DFT results

Within DFT-LDA, 3R-type bilayer BN with stacking sequence Ab-Bc (stacking listed bottom to top, anions in uppercase, under an out-of-plane electric field D/ε0, positive pointing up, fixed atomic positions, step = top minus bottom vacuum potential, excluding the drop of the applied field itself) (remark: not checked against measurements) is found to have a dipole potential step at E_ext = 2 V/nm of 983.8 mV. Within transition-state theory on optB88-vdW//r2SCAN+rVV10, the reaction [C6H17N2Si]* + HfCp(OMe)3 → OMe* + [C6H17N2Si]Hf(C5H5)(OMe)2* (HfCp(OMe)3 = (cyclopentadienyl)trimethoxohafnium) at a full inhibitor layer of bis(dimethylamino)dimethylsilane (bound by SiMe2(NMe2)2 → SiC6H17N2* + ½ H2; 1.9 per nm²) on Ru(0001) (clean surface) (A = 1.57 nm², P = 10 Pa) (remark: not checked against measurements; from a constrained structure, not a true saddle; the final products' energy is unknown; with estimated vibrations) is found to have a log10 of the net rate per site in s⁻¹ at 150 °C, for this reaction in the absence of competing ones of -28.0, a log10 of the net rate per site in s⁻¹ at 250 °C, for this reaction in the absence of competing ones of -23.9 and a log10 of the net rate per site in s⁻¹ at 350 °C, for this reaction in the absence of competing ones of -21.0.